formula  symmetry  case  functional  result
KLiZnSe$_{2}$ (potassium lithium zinc selenide)  #119  cell parameters taken from KLiZnS$_{2}$  DFT-r2SCAN  average nearest-neighbor distance 2.631 Å; avg. NN distance at the Se site (4 neighbors) 2.455 Å
Al$_{3}$NPSb  #156  cell parameters taken from Ga$_{3}$NPSb  DFT-PBEsol  average nearest-neighbor distance 2.205 Å; first-shell ⟨d⟩ at the Al site 2.318 Å